crystal  symmetry  case  functional  isotropic hyperfine parameter A_iso of ¹⁴N [MHz]  ¹⁴N anisotropic hyperfine constant b (A∥ = a + 2b) [MHz]  CQ(¹⁴N) [MHz]  atomic spin population (Voronoi partitioning) [electrons]
β-Si3N4  P6_3/m, no. 176  gallium on the silicon site, charge 0, spin 1/2, about Cs symmetry, nucleus: N with 2 Si at 1.77 Å and 1 Ga at 1.95 Å, with the most spin  DD-PBE0 on HSE06 geometries  26.6  35.2  3.80  0.709